[HISS] Si vacancy near the SiO2/SiC (4H) interface on the polar faces, structure model 4, 4H-SiC(000-1)/SiO2, C face, interface 2, 6.4 Å inside the SiC, site coordination 4 C (remark: one site in one model; the defect moves or rebonds away from this site; a broken-symmetry spin state; the same calculation in HSE06 missed its lab check): defect effective U parameter centered on charge state +1 = 0.89 eV, defect effective U parameter centered on charge state 0 = -0.20 eV, defect effective U parameter centered on charge state -1 = 0.77 eV
[HISS] O interstitial near the Al2O3/4H-SiC(0001) interface, C-face 4H-SiC(000-1)/Al2O3 interface 2, 5.0 Å on the 4H-SiC side, 1 C + 2 Si coordination for charge +2, 3 Si coordination for charge -2 (remark: one site in one model; involves a charge that breaks a bond of the interface's own; the same calculation in HSE06 missed its lab check): defect effective U parameter centered on charge state 0 = 2.21 eV, defect effective U parameter centered on charge state -1 = 0.85 eV
[TASK] O interstitial near the amorphous HfO2/monolayer WS2 interface, 0.1 Å into the monolayer WS2 from interface 1, bonded to 1 S at charge 0, bonded to 1 H + 1 Hf at charge -2 (remark: one site in one model; the defect moves or rebonds away from this site; the same calculation in HSE06 missed its lab check): defect effective U parameter centered on charge state -1 = -1.80 eV
[DFT-HSE06] Al vacancy near the interface of pseudomorphic Al0.25Ga0.75N on GaN(0001), 6.1 Å inside Al0.25Ga0.75N, measured from interface 2 with the N-polar (000-1) face of GaN, bonded to 4 N (remark: one site in one model; this method missed its lab check): defect effective U parameter centered on charge state -1 = 0.39 eV, defect effective U parameter centered on charge state -2 = 0.31 eV
[TASK] an O vacancy near the interface of HfO2/SiO2 on Si(110), 0.1 Å into the amorphous HfO2 from interface 2, the first interface of SiO2 with HfO2, at a site bonded to 2 Hf + 1 Si (remark: one site in one model; a nearby site is lower; a lower state of another sort isn't counted; a lower structure may be missing; the same calculation in HSE06 missed its lab check): defect effective U parameter centered on charge state +1 = 0.39 eV
[TASK] H interstitial near the amorphous SiO2/monolayer MoS2 interface, interface 2, 0.4 Å deep in monolayer MoS2, binds 1 O when in charge state +1 and 1 S when in charge state -1 (remark: one site in one model; includes a wider rearrangement of the stack; the same calculation in HSE06 missed its lab check): defect effective U parameter centered on charge state 0 = 0.16 eV
[TASK] silicon vacancy close to the Si(001)/Si2N2O interface, 7.8 Å from interface 1 into the Si, bonded to 4 Si atoms (remark: one site in one model; a nearby site is lower; a lower state of another sort isn't counted; the same calculation in HSE06 missed its lab check): defect effective U parameter centered on charge state +1 = 0.12 eV, defect effective U parameter centered on charge state 0 = 0.85 eV, defect effective U parameter centered on charge state -1 = 0.27 eV
[HISS] In on P's site near the interface of Al2O3 on In-terminated InP(001), 4.7 Å into the InP from interface 2, the lower cation-terminated (001) face of InP against Al2O3, at a site bonded to 4 In (remark: one site in one model; includes a wider rearrangement of the stack; not converged with the cell's size; the same calculation in HSE06 missed its lab check): defect effective U parameter centered on charge state +3 = 0.16 eV, defect effective U parameter centered on charge state +2 = 0.22 eV
[TASK] N_O defect near the Al2O3-on-Al0.25Ga0.75N(0001) interface, depth 1.0 Å in the amorphous Al2O3 from interface 1 (Ga-polar (0001) Al0.25Ga0.75N/a-Al2O3), site with 2 Al and 1 Ga neighbours (remark: one site in one model; includes a wider rearrangement of the stack; not converged with the cell's size; the same calculation in HSE06 missed its lab check): defect effective U parameter centered on charge state +1 = -0.97 eV
[HISS] interstitial H near the interface of SiO2 on relaxed Si0.25Ge0.75(001), d = 0.6 Å from interface 2 into Si0.25Ge0.75, q = +1: 2 Si neighbours, q = -1: 1 Si neighbours (remark: one site in one model; its rebonding leaves an atom further out short of a bond; the same calculation in HSE06 missed its lab check): defect effective U parameter centered on charge state 0 = -0.42 eV
[DFT-r2SCAN] silicon vacancy close to the Si(001)/Al2O3 interface, interface 1: upper (001) face of Si next to Al2O3, distance into Si: 4.6 Å, site coordination: 4 Si (remark: one site in one model; a nearby site is lower; a lower state of another sort isn't counted; includes a wider rearrangement of the stack; not converged with the cell's size; the same calculation in HSE06 missed its lab check): defect effective U parameter centered on charge state +1 = 0.20 eV, defect effective U parameter centered on charge state 0 = 0.87 eV
[DFT-r2SCAN] N_O defect near the Al2O3-on-GaN(0001) interface, 2.7 Å into amorphous Al2O3 from interface 1 (Ga face, (0001), of GaN), site bonded to 3 Al (remark: one site in one model; includes a wider rearrangement of the stack; not converged with the cell's size; the same calculation in HSE06 missed its lab check): defect effective U parameter centered on charge state 0 = 1.46 eV
[TASK] interstitial H near the interface of amorphous La2O3 on amorphous SiO2, 1.8 Å into the amorphous La2O3 from interface 2, bonded to 1 O at charge +1, bonded to 3 La at charge -1 (remark: one site in one model; includes a wider rearrangement of the stack; the H stays a proton, with its electrons on the stack's own atoms; not converged with the cell's size; the same calculation in HSE06 missed its lab check): defect effective U parameter centered on charge state 0 = -2.78 eV
[HISS] interstitial O near the SiO2/Si(110) interface, 3.2 Å into the amorphous SiO2 from interface 1, bonded to 2 Si at charge 0, bonded to 1 H + 1 Si at charge -2 (remark: one site in one model; its rebonding leaves an atom further out short of a bond; the defect moves or rebonds away from this site; not converged with the cell's size; the same calculation in HSE06 missed its lab check): defect effective U parameter centered on charge state -1 = -0.51 eV
[r2SCAN+rVV10] near-interface V_Mo in a-HfO2/1L MoS2, distance 3.1 Å from interface 2 into the MoS2 monolayer, site bonded to 6 S atoms (remark: one site in one model; the carrier is trapped on other atoms nearby; not converged with the cell's size; the same calculation in HSE06 missed its lab check): defect effective U parameter centered on charge state 0 = -0.09 eV, defect effective U parameter centered on charge state -1 = 0.48 eV, defect effective U parameter centered on charge state -2 = 0.45 eV, defect effective U parameter centered on charge state -3 = 0.48 eV
[DFT-r2SCAN] vacant N site near the boundary between SiO2 and GaN(1-100), depth in GaN = 0.5 Å relative to interface 1, first-shell neighbours 3×Ga, 1×Si (remark: one site in one model; includes a wider rearrangement of the stack; the carrier is trapped on other atoms nearby; the same calculation in HSE06 missed its lab check): defect effective U parameter centered on charge state +1 = 1.44 eV, defect effective U parameter centered on charge state 0 = 0.14 eV, defect effective U parameter centered on charge state -1 = 1.09 eV
[HISS] N vacancy near the interface of SiO2 on Si3N4 (model 2), interface 2, depth 4.9 Å into a-Si3N4, 3 silicon neighbors (remark: one site in one model; the carrier is trapped on other atoms nearby; its rebonding leaves an atom further out short of a bond; the same calculation in HSE06 missed its lab check): defect effective U parameter centered on charge state +2 = -0.80 eV
[HISS] near-interface interstitial H atom in the HfO2-on-GaN(0001) stack, depth 5.1 Å in GaN from interface 2 (N-polar (000-1) GaN/HfO2), q = +1: bonded to 1 N, q = -1: bonded to 3 Ga (remark: one site in one model; the same calculation in HSE06 missed its lab check): defect effective U parameter centered on charge state 0 = -2.65 eV
[TASK] In interstitial near the amorphous Al2O3/amorphous InGaZn4O7 interface, 4.6 Å into the amorphous Al2O3 from interface 1, bonded to 5 O at charge +3, bonded to 1 Al + 3 O at charge +1 (remark: one site in one model; includes a wider rearrangement of the stack; not converged with the cell's size; the same calculation in HSE06 missed its lab check): defect effective U parameter centered on charge state +2 = -0.81 eV
[HISS] Ge3≡Ge• dangling bond near the SiO2/Ge(001) interface, 0.7 Å from interface 1 on the Ge side (remark: one site in one model; the same calculation in HSE06 failed its lab check on Si and SiC): defect effective U parameter centered on charge state 0 = 0.55 eV
[HISS] a Si vacancy near the interface of SiO2 on relaxed Si0.5Ge0.5(001), 1.8 Å into the Si0.5Ge0.5 from interface 2, at a site bonded to 1 Ge + 1 O + 2 Si (remark: one site in one model; the defect moves or rebonds away from this site; includes a wider rearrangement of the stack; not converged with the cell's size; the same calculation in HSE06 missed its lab check): defect effective U parameter centered on charge state +1 = 0.64 eV, defect effective U parameter centered on charge state 0 = 0.04 eV
[TASK] near-interface Ga vacancy, Al2SiO5 on (0001) GaN, interface 2: N-polar GaN(000-1) against Al2SiO5, site 1.5 Å into GaN with 4 N neighbours (remark: one site in one model; not converged with the cell's size; the same calculation in HSE06 missed its lab check): defect effective U parameter centered on charge state -2 = 0.94 eV
[DD-PBE0] N on O's site in amorphous In-Ga-Zn oxide (In:Ga:Zn = 3:1:1), at an O site originally bonded to Zn at 1.92 Å, In at 2.06 Å, In at 2.08 Å (remark: a learned potential made the glass; not checked against measurements, and a related check on crystals missed; a single hole may be bound too weakly; one site in one model; includes a lasting rearrangement of the glass): effective two-electron correlation energy (U_eff) = -0.24 eV
[DFT-r2SCAN] substitutional In on an Hf site near the amorphous HfO2/amorphous InGa3Zn2O8 interface, interface 2, depth 5.7 Å into a-HfO2, 7 oxygen neighbors (remark: one site in one model; includes a wider rearrangement of the stack; involves a charge at which the stack's own anions bond to each other; not converged with the cell's size; the same calculation in HSE06 missed its lab check): defect effective U parameter centered on charge state 0 = -0.83 eV